First-principles data

PBEsol predicts that Hf<sub>2</sub>SiN (P6<sub>3</sub>/mmc) has an E<sub>f</sub> of -1.23 eV/atom.
r²SCAN predicts that ScPd<sub>5</sub>Sb (P4/mmm) has a ρ(300 K) of 16.1 uOhm cm.
HSE06 predicts that Cu2Ga2Se3S (C2) (at 3 GPa) has an a of 12.10 Å, a b lattice parameter of 5.515 Å, a length of lattice vector c of 5.489 Å, a D<sub>calc</sub> of 5.427 g/cm3, an average nearest-neighbor distance of 2.322 Å and a distance from sulfur to the closest atom in its first coordination shell of 2.270 Å.
SG4 predicts that ordered Cd<sub>0.5</sub>Zn<sub>0.5</sub>S<sub>0.5</sub>Se<sub>0.5</sub> (Pmm2) (remark: doubtful) has an ε(0) of 10.3.
WC predicts that La<sub>2</sub>YO<sub>3</sub> (P-3m1) has an E<sub>f</sub> of -2.98 eV/atom.
LDA predicts that InGa<sub>2</sub>N<sub>2</sub>As (P3m1) (at a pressure of 15 GPa) has an atomic volume of 14.2 Å³/atom.
SevenNet-0 (machine-learned potential) predicts that ordered In<sub>1.5</sub>Al<sub>0.5</sub>Se<sub>3</sub> (R3) (biaxial ε<sub>∥</sub> = -1.5%, (0001) plane) has an energy difference ΔE with respect to the unstrained lattice of 3.014 meV atom⁻¹ and a half-trace of the in-plane stress tensor (compression negative) of -1.371 GPa.
PET-OMAD-S (machine-learned potential) gives ordered Mg<sub>0.25</sub>Cd<sub>0.75</sub>S (R3m) (ε<sub>biax</sub> = -4.5% in the (10-10) plane, all other strains zero) a wavenumber of the lowest-lying optical phonon at the Brillouin zone centre (negative if imaginary) of 22.22 cm⁻¹.